DFT (r2SCAN) gives H interstitial near the amorphous HfO2/amorphous In2O3 interface (amorphous In2O3 layer, 6.8 Å away from interface 2, bonded to 1 oxygen when the charge is +1 and to 2 indium when it is -1) (remark: one site in one model; one charge is only metastable; not converged with the cell's size; the same calculation in HSE06 missed its lab check) a transition level above valence band of amorphous In2O3 (+1/0) of 5.09 eV.